First-principles data

compound	space group	method	result
NaLiMnCl4 (sodium lithium manganese chloride)	Imma	r2SCAN+U	E_form -1.9 eV atom⁻¹
CH5NTeZn	Pbca	r2SCAN+rVV10	elastic shear modulus 8.2 GPa; Young modulus 21.2 GPa; negative ratio of transverse to axial strain 0.29; mass per unit volume 3.40 g/cm^3; bulk modulus −V(∂P/∂V) 14.4 GPa; universal anisotropy factor AU 3.2
Y-Pt-Ga compound YPt3Ga4	P4/mmm	r2SCAN	n(Y 4d) per atom summed over filled states 1.8; DOS-weighted average of E − EF over occupied Y 4d states -2.75 eV; n(Pt 5d) per atom summed over filled states 9.0; DOS-weighted average of E − EF over occupied Pt 5d states -3.86 eV; n(Ga 4s) per atom summed over filled states 1.1; DOS-weighted average of E − EF over occupied Ga 4s states -7.05 eV
TlLaO (thallium lanthanum oxide)	P4/nmm	r2SCAN	free-carrier plasma frequency 3.46 eV; square root of the mean-square Fermi velocity 4.91 ×10⁵ m/s; electrical resistivity times electron MFP 23.4 ×10⁻¹⁶ Ω m²; lowest plasma frequency ωp 1.48 eV; maximum plasma frequency 4.11 eV; best-axis ρλ 17.3 ×10⁻¹⁶ Ω m²